Rb2Ba(SeO3)2 in R-3m, no. 166; r²SCAN+rVV10; Rb 4p orbital occupancy per atom: 6.0; Rb 4p-band center vs. VBM (occupied states): -9.64 eV; Ba 5p orbital occupancy per atom: 5.9; Ba 5p-band center vs. VBM (occupied states): -10.37 eV; Se 4p orbital occupancy per atom: 2.2; Se 4p-band center vs. VBM (occupied states): -4.45 eV
Zr5Fe2Pt in I4/mcm, no. 140; r2SCAN meta-GGA; Zr 4d orbital occupancy per atom: 3.1; DOS-weighted average of E − E_F over occupied Zr 4d states: -1.89 eV; Fe 3d orbital occupancy per atom: 6.8; DOS-weighted average of E − E_F over occupied Fe 3d states: -2.40 eV; Pt 5d orbital occupancy per atom: 8.8; DOS-weighted average of E − E_F over occupied Pt 5d states: -3.95 eV
LiCeBi2 in P4/nmm, no. 129; r²SCAN+rVV10; Ce 5d orbital occupancy per atom: 2.1; Ce 4f orbital occupancy per atom: 1.2; DOS-weighted average of E − E_F over occupied Ce 4f states: -0.30 eV; Bi 6s orbital occupancy per atom: 1.7; DOS-weighted average of E − E_F over occupied Bi 6s states: -10.43 eV; Bi 6p orbital occupancy per atom: 3.6
LaPt2Ga in P63/mmc; r2SCAN meta-GGA; Ga 4s orbital occupancy per atom: 1.2; DOS-weighted average of E − E_F over occupied Ga 4s states: -7.25 eV; Ga 4p orbital occupancy per atom: 2.1; DOS-weighted average of E − E_F over occupied Ga 4p states: -3.64 eV
Ba2As2TeO9 in P-1, no. 2; r2SCAN meta-GGA; Ba 5p orbital occupancy per atom: 5.9; Ba 5p-band center vs. VBM (occupied states): -10.09 eV; As 4s orbital occupancy per atom: 0.5; As 4s-band center vs. VBM (occupied states): -7.90 eV; As 4p orbital occupancy per atom: 1.2; As 4p-band center vs. VBM (occupied states): -4.26 eV
LaPd4In2Sn in R-3m, no. 166; r2SCAN meta-GGA; In 5s orbital occupancy per atom: 1.2; DOS-weighted average of E − E_F over occupied In 5s states: -5.91 eV; In 5p orbital occupancy per atom: 2.0; DOS-weighted average of E − E_F over occupied In 5p states: -2.91 eV; Sn 5s orbital occupancy per atom: 1.3; DOS-weighted average of E − E_F over occupied Sn 5s states: -8.11 eV
La3MgP2N6 in P-3m1, no. 164; r2SCAN meta-GGA; N 2p orbital occupancy per atom: 4.2; DOS-weighted average of E − E_F over occupied N 2p states: -3.16 eV
RhRuTe4 in P21/c, no. 14; r2SCAN meta-GGA; Te 5p orbital occupancy per atom: 4.0; DOS-weighted average of E − E_F over occupied Te 5p states: -4.42 eV
Hf3O in R32, no. 155; r2SCAN meta-GGA; Hf 5d orbital occupancy per atom: 2.9; DOS-weighted average of E − E_F over occupied Hf 5d states: -2.00 eV; O 2p orbital occupancy per atom: 4.8; DOS-weighted average of E − E_F over occupied O 2p states: -7.63 eV
rhombohedral LaOF; r2SCAN meta-GGA; F 2p orbital occupancy per atom: 5.5; F 2p-band center vs. VBM (occupied states): -3.82 eV
HfIr6Ga5 in Immm, no. 71; r2SCAN meta-GGA; Ga 4p orbital occupancy per atom: 2.2; DOS-weighted average of E − E_F over occupied Ga 4p states: -5.00 eV
LaRhGa6 in P4/mmm, no. 123; r2SCAN meta-GGA; La 5d orbital occupancy per atom: 2.1; DOS-weighted average of E − E_F over occupied La 5d states: -2.66 eV; La 4f orbital occupancy per atom: 0.2; DOS-weighted average of E − E_F over occupied La 4f states: -1.38 eV; Rh 4d orbital occupancy per atom: 8.4; DOS-weighted average of E − E_F over occupied Rh 4d states: -2.72 eV
CrTe2 in Cmce; r²SCAN+rVV10; Cr 3d orbital occupancy per atom: 4.9; DOS-weighted average of E − E_F over occupied Cr 3d states: -1.79 eV; Te 5s orbital occupancy per atom: 1.8; DOS-weighted average of E − E_F over occupied Te 5s states: -10.83 eV; Te 5p orbital occupancy per atom: 4.3; DOS-weighted average of E − E_F over occupied Te 5p states: -2.42 eV
Sr8Ge3N4 in Cc, no. 9; r²SCAN+rVV10; Ge 4s orbital occupancy per atom: 1.4; Ge 4s-band center vs. VBM (occupied states): -6.96 eV; Ge 4p orbital occupancy per atom: 3.3; Ge 4p-band center vs. VBM (occupied states): -0.88 eV; N 2p orbital occupancy per atom: 4.6; N 2p-band center vs. VBM (occupied states): -2.29 eV
C15H10ClFO3S in P-1, no. 2; r²SCAN+rVV10; C 2p orbital occupancy per atom: 2.7; C 2p-band center vs. VBM (occupied states): -4.88 eV; H 1s orbital occupancy per atom: 0.7; H 1s-band center vs. VBM (occupied states): -5.69 eV; O 2p orbital occupancy per atom: 4.6; O 2p-band center vs. VBM (occupied states): -4.07 eV
MgMnRu2 in P4/mmm, no. 123; r2SCAN meta-GGA; Mn 3d orbital occupancy per atom: 5.5; DOS-weighted average of E − E_F over occupied Mn 3d states: -2.75 eV; Ru 4d orbital occupancy per atom: 7.6; DOS-weighted average of E − E_F over occupied Ru 4d states: -2.26 eV
Na3InV2O8 in C2/m, no. 12; r2SCAN meta-GGA; O 2p orbital occupancy per atom: 4.9; O 2p-band center vs. VBM (occupied states): -1.85 eV
Pd2PtAu9 in P4/mmm; r2SCAN meta-GGA; Pd 4d orbital occupancy per atom: 9.5; DOS-weighted average of E − E_F over occupied Pd 4d states: -2.01 eV; Pt 5d orbital occupancy per atom: 9.3; DOS-weighted average of E − E_F over occupied Pt 5d states: -2.22 eV; Au 5d orbital occupancy per atom: 9.7; DOS-weighted average of E − E_F over occupied Au 5d states: -4.09 eV
Mg3Rh2IrSn3 in P-62m, no. 189; r2SCAN meta-GGA; Sn 5p orbital occupancy per atom: 3.1; DOS-weighted average of E − E_F over occupied Sn 5p states: -3.60 eV
Cs2PuSe3 in C2/c, no. 15; r²SCAN+rVV10; Cs 5p orbital occupancy per atom: 6.0; Cs 5p-band center vs. VBM (occupied states): -8.29 eV; Pu 6d orbital occupancy per atom: 2.5; Pu 5f orbital occupancy per atom: 5.0; Pu 5f-band center vs. VBM (occupied states): -1.47 eV; Se 4p orbital occupancy per atom: 4.7
BiMg2RhO6 in R3; r2SCAN meta-GGA; Bi 6s orbital occupancy per atom: 1.2; Bi 6s-band center vs. VBM (occupied states): -9.59 eV; Bi 6p orbital occupancy per atom: 1.2; Bi 6p-band center vs. VBM (occupied states): -5.27 eV; Rh 4d orbital occupancy per atom: 7.1; Rh 4d-band center vs. VBM (occupied states): -2.47 eV
TiNb2Bi in Cmcm, no. 63; r2SCAN meta-GGA; Ti 3d orbital occupancy per atom: 2.9; DOS-weighted average of E − E_F over occupied Ti 3d states: -1.46 eV; Nb 4d orbital occupancy per atom: 4.3; DOS-weighted average of E − E_F over occupied Nb 4d states: -1.82 eV; Bi 6s orbital occupancy per atom: 1.6; DOS-weighted average of E − E_F over occupied Bi 6s states: -11.79 eV
K3Y2US6 in C2/m, no. 12; r²SCAN+rVV10; K 3p orbital occupancy per atom: 6.0; K 3p-band center vs. VBM (occupied states): -15.13 eV; Y 4d orbital occupancy per atom: 1.7; U 6d orbital occupancy per atom: 2.0; U 5f orbital occupancy per atom: 3.2; U 5f-band center vs. VBM (occupied states): -0.24 eV
TaFe4Sn in F-43m, no. 216; r2SCAN meta-GGA; Ta 5d orbital occupancy per atom: 4.2; DOS-weighted average of E − E_F over occupied Ta 5d states: -2.59 eV; Fe 3d orbital occupancy per atom: 6.8; DOS-weighted average of E − E_F over occupied Fe 3d states: -2.51 eV; Sn 5s orbital occupancy per atom: 1.3; DOS-weighted average of E − E_F over occupied Sn 5s states: -8.74 eV
Mg2PdBi2 in Ibam, no. 72; r2SCAN meta-GGA; Pd 4d orbital occupancy per atom: 9.5; DOS-weighted average of E − E_F over occupied Pd 4d states: -3.38 eV; Bi 6s orbital occupancy per atom: 1.9; DOS-weighted average of E − E_F over occupied Bi 6s states: -10.97 eV; Bi 6p orbital occupancy per atom: 4.0; DOS-weighted average of E − E_F over occupied Bi 6p states: -2.56 eV
Ba9Ta2(N3)N9 in P-1; r2SCAN meta-GGA; Ba 5p orbital occupancy per atom: 5.9; Ba 5p-band center vs. VBM (occupied states): -12.47 eV; Ta 5d orbital occupancy per atom: 3.2; Ta 5d-band center vs. VBM (occupied states): -2.41 eV; N 2p orbital occupancy per atom: 4.2; N 2p-band center vs. VBM (occupied states): -1.90 eV
SrCaCuSi3 in Fmmm, no. 69; r2SCAN meta-GGA; Cu 3d orbital occupancy per atom: 9.8; DOS-weighted average of E − E_F over occupied Cu 3d states: -3.47 eV; Si 3p orbital occupancy per atom: 3.5; DOS-weighted average of E − E_F over occupied Si 3p states: -2.83 eV
TlPdF6 in P-1, no. 2; r2SCAN meta-GGA; F 2p orbital occupancy per atom: 5.6; F 2p-band center vs. VBM (occupied states): -3.62 eV
Cs3Hg2PaSe6 in C2/m, no. 12; r²SCAN+rVV10; Cs 5p orbital occupancy per atom: 6.0; Cs 5p-band center vs. VBM (occupied states): -8.29 eV; Hg 5d orbital occupancy per atom: 9.9; Hg 5d-band center vs. VBM (occupied states): -6.21 eV; Pa 6d orbital occupancy per atom: 2.8; Pa 5f orbital occupancy per atom: 1.7
Zn2CrTa2O8 in P-1, no. 2; r²SCAN+U; Zn 3d orbital occupancy per atom: 9.9; Zn 3d-band center vs. VBM (occupied states): -7.08 eV; Cr 3d orbital occupancy per atom: 4.3; Cr 3d-band center vs. VBM (occupied states): -1.90 eV; Ta 5d orbital occupancy per atom: 2.4; Ta 5d-band center vs. VBM (occupied states): -6.48 eV
Ba2InAsTe5 in Cmc21; r²SCAN+rVV10; Ba 5p orbital occupancy per atom: 6.0; Ba 5p-band center vs. VBM (occupied states): -12.98 eV; In 5s orbital occupancy per atom: 1.1; In 5s-band center vs. VBM (occupied states): -5.85 eV; In 5p orbital occupancy per atom: 1.8; In 5p-band center vs. VBM (occupied states): -4.41 eV
Y3Ni4Cu2 in C2/m; r2SCAN meta-GGA; Y 4d orbital occupancy per atom: 2.2; DOS-weighted average of E − E_F over occupied Y 4d states: -2.32 eV; Ni 3d orbital occupancy per atom: 8.9; DOS-weighted average of E − E_F over occupied Ni 3d states: -1.84 eV; Cu 3d orbital occupancy per atom: 9.7; DOS-weighted average of E − E_F over occupied Cu 3d states: -3.21 eV